DFT results

optB88-vdW//rev-vdW-DF2 run on Ir2Al9 (#14) finished: formation energy per atom = -0.6 eV per atom